Formula & Space group & Functional & K_0 [GPa] \\
\hline
orthorhombic BO₄W & Amm2, orthorhombic & DFT-r2SCAN & 190 \\